Simulation summary

mBJ run on coesite (SiO2) [C2/c, no. 15], +2% biaxial strain in (100), no Poisson relaxation finished: hole eff. mass (directional harmonic avg.) = 3.930 m0
DFT (r2SCAN) run on CsCl-type SrO, 5 GPa (remark: doubtful: two programs disagree under PBEsol) finished: hole eff. mass (directional harmonic avg.) = 0.736 m0
DFT-PBEsol run on thortveitite-type Mg2As2O7, [010] axis strained uniaxially by +2% finished: hole eff. mass (directional harmonic avg.) = 1.388 m0, median energy of optical transitions = 9.710 eV, ΔE vs. the undeformed cell = 1.268 meV/atom, σ (uniaxial, tension positive) = 1.853 GPa
DFT (LDA) run on orthorhombic Ga3Al5N8 [C222, no. 21] finished: hole eff. mass (directional harmonic avg.) = 0.738 m0
r²SCAN+D3(BJ) run on C2Cl16Si6 [P-1], at 3 GPa (remark: doubtful) finished: hole eff. mass (directional harmonic avg.) = 2.628 m0
r²SCAN+D3(BJ) run on triclinic C12H4N2Te2 [P-1, no. 2] (remark: doubtful) finished: hole eff. mass (directional harmonic avg.) = 3.029 m0
hybrid DFT (HSE06) run on monoclinic Zn2Cd2Se3Te [C2, no. 5], -0.5% (001) biaxial strain (remark: doubtful: the result may have an error that comes from the set-up or the analysis) finished: hole eff. mass (directional harmonic avg.) = 0.262 m0
MVS run on 2H-CuYO2 [P6_3/mmc, no. 194], +1.2% (10-10) biaxial strain (remark: doubtful) finished: hole eff. mass (directional harmonic avg.) = 1.896 m0
DFT (r2SCAN) run on trigonal Zn4CdMgTe6 [P3m1, no. 156] finished: hole eff. mass (directional harmonic avg.) = 0.343 m0
DFT (r2SCAN) run on orthorhombic V2O5 [Pbam, no. 55] (remark: doubtful) finished: hole eff. mass (directional harmonic avg.) = 2.320 m0
DFT-PBEsol run on orthorhombic Pb3Mg2Se3S2 [Imm2, no. 44], [100] axis strained uniaxially by +0.75% finished: hole eff. mass (directional harmonic avg.) = 0.293 m0, ΔE vs. the undeformed cell = 0.302 meV/atom, σ (uniaxial, tension positive) = 0.557 GPa
BEEF-vdW run on Hg3Zn5S7Se [P3m1] finished: hole eff. mass (directional harmonic avg.) = 0.357 m0
SCAN run on tetragonal AuRb5O2Se [P4/mmm, no. 123] (remark: doubtful) finished: hole eff. mass (directional harmonic avg.) = 2.196 m0
hybrid DFT (HSE06) run on tetragonal PbBaTe2 [P4/mmm, no. 123] (remark: doubtful) finished: hole eff. mass (directional harmonic avg.) = 0.264 m0
mBEEF run on Cs2NaYbI6 [Fm-3m] (remark: doubtful) finished: hole eff. mass (directional harmonic avg.) = 1.192 m0
r²SCAN+D4 run on rhombohedral Lu2CCl2 [R-3m, no. 166], 3 GPa finished: hole eff. mass (directional harmonic avg.) = 0.931 m0
r²SCAN+D3(BJ) run on triclinic C6H6AlIO2 [P-1, no. 2], 0.5 GPa (remark: doubtful) finished: hole eff. mass (directional harmonic avg.) = 2.373 m0
DFT-PBEsol run on hexagonal PtSrO3 [P6_322, no. 182] finished: hole eff. mass (directional harmonic avg.) = 2.106 m0, G_VRH = 42.29 GPa, Young's modulus (Voigt–Reuss–Hill average) = 111.0 GPa, stiffness matrix element C11 = 121.3 GPa, stiffness matrix element C12 = 68.35 GPa
DFT-PBEsol run on Cs2TaOBr5 [I4mm] finished: hole eff. mass (directional harmonic avg.) = 1.116 m0
r²SCAN+D3(BJ) run on monoclinic MnI2 [C2/m, no. 12], at the lattice parameters of MnAt2 finished: hole eff. mass (directional harmonic avg.) = 0.796 m0, maximum site-projected spin moment = 4.652 μB; vs lab value: unstrained MnI2 (CdI2 type, P-3m1): ordered moment = 4.6 μB (for Mn, helimagnetic phase)
DFT (LDA) run on tetragonal SnGe4Se3Te2 [I4mm, no. 107] finished: hole eff. mass (directional harmonic avg.) = 0.153 m0
DFT-PBEsol run on wurtz-stannite Cu2MgSiSe4, [010] axis strained uniaxially by -0.5% finished: hole eff. mass (directional harmonic avg.) = 0.379 m0, ΔE vs. the undeformed cell = 0.116 meV/atom, σ (uniaxial, tension positive) = -0.317 GPa
DFT (r2SCAN) run on cubic Pb2TiBaO6 [F-43m, no. 216] (remark: doubtful: two programs disagree under PBEsol) finished: hole eff. mass (directional harmonic avg.) = 1.708 m0
DFT (r2SCAN) run on monoclinic HgMg2C3N6 [C2/m, no. 12] (remark: doubtful) finished: hole eff. mass (directional harmonic avg.) = 0.919 m0